| Compound | Case | Functional | Remark | Result |
|---|---|---|---|---|
| 1L-GaS on polar 1L-Ga$_{2}$S$_{3}$ (α-In$_{2}$Se$_{3}$ type) | 1×1 overlayer on a 1×1 polar layer strained to match it, going from the state polarized away from GaS to the state polarized toward it | r2SCAN+rVV10 | not checked against measurements | energy change ΔE 0.32 meV/Å^2; change in the vacuum electrostatic potential offset V$_{top}$ − V$_{bottom}$ 3.179 V; change in the atom-averaged electrostatic potential difference V(GaS) − V(polar layer) 1.575 V |
| bilayer heterojunction with a MoS$_{2}$ top layer and a polar CuInP$_{2}$S$_{6}$ bottom layer | 2×2 overlayer on a 1×1 polar layer strained to match it, going from the state polarized away from MoS$_{2}$ to the state polarized toward it | r2SCAN+rVV10 | not checked against measurements | energy change ΔE -1.70 meV/Å^2; change in the vacuum electrostatic potential offset V$_{top}$ − V$_{bottom}$ 0.982 V; VBO change (MoS$_{2}$ edge minus polar-layer edge) -0.446 eV; conduction-band offset shift Δ[E$_{c}$(MoS$_{2}$) − E$_{c}$(polar layer)] -0.513 eV; change in the atom-averaged electrostatic potential difference V(MoS$_{2}$) − V(polar layer) 0.481 V |
| monolayer SnS2 on a polar monolayer of α-In2Se3-type Ga2Se3 | 1×1 on 1×1 cells, the polar layer strained to fit, as the polar layer's dipole switches from away from SnS2 to toward it | HSE06-D3(BJ) on r2SCAN+rVV10 geometries | not checked against measurements; rough, as the gap is nearly or fully closed | energy change ΔE 1.03 meV/Å^2 |
| monolayer MoSe2 on a polar monolayer of CuBiP2Se6 | 2×2 on 1×1 cells, the polar layer strained to fit, as the polar layer's dipole switches from away from MoSe2 to toward it | HSE06-D3(BJ) on r2SCAN+rVV10 geometries | not checked against measurements; probably too large, from the D3 term | energy change ΔE -2.74 meV/Å^2 |
| 1L-MoSe$_{2}$ on polar 1L-In$_{2}$S$_{3}$ (α-In$_{2}$Se$_{3}$ type) | 2×2 on √3×√3 cells, rotated by 30°, the polar layer strained to fit, as the polar layer's dipole switches from away from MoSe2 to toward it | optB86b-vdW | not checked against measurements; rough, as the gap is nearly or fully closed | energy change ΔE 1.03 meV/Å^2; conduction-band offset shift Δ[E$_{c}$(MoSe$_{2}$) − E$_{c}$(polar layer)] -1.214 eV; change in the atom-averaged electrostatic potential difference V(MoSe$_{2}$) − V(polar layer) 1.238 V |
| monolayer H-WTe2 on a polar monolayer of α-In2Se3 | 2×2 on √3×√3 cells, rotated by 30°, the polar layer strained to fit, as the polar layer's dipole switches from away from H-WTe2 to toward it | r2SCAN+rVV10 | not checked against measurements; rough, as the gap is nearly or fully closed | energy change ΔE 1.59 meV/Å^2; change in the vacuum electrostatic potential offset V$_{top}$ − V$_{bottom}$ 2.205 V; change in the conduction band offset (H-WTe2's edge minus the polar layer's) -0.891 eV; change in the mean electrostatic potential at H-WTe2's atoms relative to the polar layer's 0.924 V |